First-principles data

When the gas-phase reaction NbO(OtBu)3 → NbO(OtBu)2 + OtBu is calculated with a collision-limit estimate on PBE0-D3(BJ) (remark: not checked against measurements), the log10 of an upper bound on the high-pressure rate constant in s⁻¹ at 200 °C is -28.6, the log10 of an upper bound on the high-pressure rate constant in s⁻¹ at 300 °C is -19.9 and the log10 of an upper bound on the high-pressure rate constant in s⁻¹ at 400 °C is -13.8. We ran harmonic transition-state theory on r2SCAN+rVV10//rev-vdW-DF2 on loss of one Br atom from adsorbed SiBr2I to the surface, forming SiBrI* and Br*, on Si-terminated NbSi2(10-12) (remark: the same calculation in rev-vdW-DF2 missed its lab check on barriers) and found that its base-10 logarithm of the forward reaction rate constant in s⁻¹ at 200 °C is 9.7, its base-10 logarithm of the forward reaction rate constant in s⁻¹ at 300 °C is 10.2, its base-10 logarithm of the forward reaction rate constant in s⁻¹ at 400 °C is 10.6 and its base-10 logarithm of the per-site reverse rate constant in s⁻¹ at 300 °C and unit coverages is 5.6. We ran r2SCAN on an O atom (bonded to 1 In, 2 Ga and 1 Zn; to 2 Ga and 1 Zn without the defect; 3.49 Å from the defect) at an O vacancy (charge +2; the missing O was bonded to 2 In, 1 Ga and 1 Zn; nearest metals Zn at 2.5 Å, In at 2.8 Å, Ga at 2.8 Å, In at 3.3 Å and In at 3.5 Å) in amorphous mixed oxide of indium, gallium and zinc in the atomic proportions 3:2:1 (remark: not checked against measurements; a learned potential made the glass; includes a lasting rearrangement of the glass; without the cell's charged background, about 0.2 eV higher per unit of positive charge; with the core hole its sign may differ) and found that its ΔEB(O 1s, initial state) with respect to the pristine-film O average is 0.45 eV and its defect-induced initial-state shift in the O 1s binding energy of the same atom is 0.29 eV. When the gas-phase dissociative ionization e⁻ + GaMeI2 → GaMeI⁺ + I + 2 e⁻ is calculated with PBE0-D3(BJ)//ωB97X-D3(BJ) (remark: not checked against measurements), the Eth (thermochemical, 0 K) is 9.80 eV.